First-principles data

r²SCAN+rVV10 predicts that wurtzite Zn0.67Mg0.33O with Ga on 4.17% of the cation sites and compensating vacancies on 2.08% of the cation sites (stress-free, one quasi-random Zn29Mg16Ga2O48 cell, uniform polarization reversal through the layered hexagonal structure) (remark: this method missed its lab check; real films switch at far lower fields) has a forward-switching intrinsic E_c, from the steepest gradient of the energy–polarization path of 10.2 MV/cm and an ideal coercive field from the steepest point of the switching energy profile, backward of 8.9 MV/cm.

G0W0@ωB97X-D3(BJ)//ωB97X-D3(BJ) gives gaseous Ir(Me-amd)(CO) (name: carbonyl(N,N'-dimethylacetamidinato)iridium) (remark: not checked against measurements) an IE of occupied level 13, numbered from the top with degenerate levels merged of 15.3 eV, an IE of occupied level 14, numbered from the top with degenerate levels merged of 15.8 eV, an IE of occupied level 15, numbered from the top with degenerate levels merged of 16.7 eV, an IE of occupied level 16, numbered from the top with degenerate levels merged of 17.7 eV, an IE of occupied level 17, numbered from the top with degenerate levels merged of 18.2 eV and an IE of occupied level 18, numbered from the top with degenerate levels merged of 21.5 eV.